First-principles data

At the HSE06 level, the C–vacancy complex (CN–VAl) in aluminium nitride (μ_tot(q = +3) = 1 μB, μ_tot(q = +2) = 0 μB) (remark: it has rearranged away from the named sites; the same atoms are lower as another defect; an unsure charge correction; such values missed their lab check) shows a PL FWHM (0 K, electron capture, initial charge +3) of 0.60 eV.

At the r2SCAN level, an In atom (bonded to 5 O; 3.91 Å from the defect) at an O vacancy holding one H (charge -1; as H on metal; the missing O was bonded to 3 In and 1 Zn; nearest metals In at 1.7 Å, Zn at 1.7 Å, In at 2.1 Å, In at 2.5 Å and Ga at 3.6 Å) in amorphous InGaZnO4 (remark: not checked against measurements; a learned potential made the glass; it may ionize in a larger cell; metals trap two of the electrons, and in HSE06 such forms are almost never as stable as charge +1; without the cell's charged background, about 0.2 eV higher per unit of positive charge; with the core hole its sign may differ) shows an initial-state indium 1s core-electron binding energy minus its mean value in the film without defects of 0.16 eV and a change in the atom's initial-state In 1s binding energy on introducing the defect of 0.06 eV.

According to G0W0@ωB97X-D3(BJ)//ωB97X-D3(BJ), gaseous ZnEt(OtBu) (name: (tert-butoxo)(ethyl)zinc) (remark: not checked against measurements) has an IE of occupied level 8, numbered from the top with degenerate levels merged of 13.0 eV, an IE of occupied level 9, numbered from the top with degenerate levels merged of 13.9 eV, an IE of occupied level 10, numbered from the top with degenerate levels merged of 13.9 eV, an IE of occupied level 11, numbered from the top with degenerate levels merged of 14.5 eV, an IE of occupied level 12, numbered from the top with degenerate levels merged of 15.2 eV and an IE of occupied level 13, numbered from the top with degenerate levels merged of 15.2 eV.

According to r²SCAN on HSE06 geometries, the Ti–Zr complex (TiHf–ZrHf) in ferroelectric orthorhombic hafnium(IV) oxide (charge +1, spin 1/2, about C1 symmetry, nucleus: O with 2 Hf at 2.14 to 2.26 Å, 1 Ti at 2.15 Å and 1 O at 2.30 Å, with the most spin) (remark: a lower, rearranged state exists; the electron may be partly the host's own) has a ¹⁷O nuclear quadrupole coupling e²Qq/h of -8.44 MHz and a local spin population from Voronoi analysis of 0.566 electrons.